Computed values

We ran HSEsol on SrCuMnGe2 (F222, #22) (I-4m2 ordering) and found that its total magnetic moment per atom is 0.8 Bohr magnetons per atom.
When VAu3 (Pm-3m, #221) (moments at tetrahedral angles) is calculated with r²SCAN, the total magnetic moment per atom is 0.0 Bohr magnetons per atom.
When CrPt2Al4 (R-3m, #166) is calculated with r²SCAN, the total magnetic moment per atom is 0.0 Bohr magnetons per atom.
When GdY2Zn6Al6 (Fmmm, #69) is calculated with HSE, the total magnetic moment per atom is 0.5 Bohr magnetons per atom.
We ran WC on layered LiCrO2 (R-3m) (remark: not the ground state) and found that its total magnetic moment per atom is 0.8 Bohr magnetons per atom.
When MoRu2Ni (P4/mmm, #123) (in the unit cell of NbRu2Ni) is calculated with HSE, the total magnetic moment per atom is 0.0 Bohr magnetons per atom.
We ran PBEsol+SOC on La2Ni3MnGa4 (P-4m2, #115) and found that its total magnetic moment per atom is 0.3 Bohr magnetons per atom.
We ran v2-sregTM on MnIr3 (I4/mmm, #139) (↑↑↓ spin order) and found that its total magnetic moment per atom is 0.2 Bohr magnetons per atom.
We ran GGA-PBEsol on SrPdFeSb2 (F222, #22) and found that its total magnetic moment per atom is 0.0 Bohr magnetons per atom.
We ran LAK on Fe3Pd5 (Cmmm, #65) ((100)-layered antiferromagnetic order) and found that its total magnetic moment per atom is 0.0 Bohr magnetons per atom.
We ran r²SCAN+rVV10 on TiMn2S6 (C2/m, #12) (at a pressure of 2 GPa) and found that its total magnetic moment per atom is 0.7 Bohr magnetons per atom.
When Co3NiAl2 (Cm, #8) is calculated with HSE, the total magnetic moment per atom is 1.0 Bohr magnetons per atom.